crystal  case  theory  remark  result
a-HfO₂ with OH coverage of 6.7 nm⁻²  surface Hf atom (bonded to 6 O, and to N of the adsorbate; 3.2 Å below the adsorbate-free surface's top heavy atom) beside intact adsorbed trimethyl(pyrrolidino)silane, adsorbed at an areal density of 0.84/nm²  r2SCAN+rVV10  one small patch, and a learned potential made the glass  shortest bond length Hf-O 2.02 Å; longest bond length Hf-O 2.28 Å; bond length Hf-N (to the adsorbate) 2.68 Å
α-cristobalite SiO₂(101) slab with single (Q3) silanols at a coverage of 4.9 nm⁻²  Hf atom (in C6H20Hf2N3O3; bonded to 2 O and 3 N) of the adsorbed product of the step Hf-O-H* + Hf(NMe2)4 → Hf-O-Hf(NMe2)3* + HNMe2 (earlier: HfCl4 binds at O-H and loses Cl as HCl, then H2O replaces the grafted group's Cl with OH, releasing HCl (three times)), adsorbed at an areal density of 0.61/nm²  r2SCAN+rVV10  the product may have lower forms  shortest bond length Hf-O 2.01 Å; longest bond length Hf-O 2.34 Å; shortest bond length Hf-N 2.03 Å; longest bond length Hf-N 2.14 Å; height above the adsorbate-free surface's top heavy atom 2.7 Å